{"formula": "As₄CsN₃O₆", "sg": "P6/mmm", "case": "+5.4% shear, axes [11̄00] and [112̄0]", "xc": "GGA-PBEsol", "m_e* [m_0]": 0.46}
{"formula": "Co₇Ni₅", "sg": "Pmm2", "case": "+3% uniaxial strain parallel to [001]", "xc": "GGA-PBEsol", "total magnetic moment per atom [μ_B/atom]": 1.2}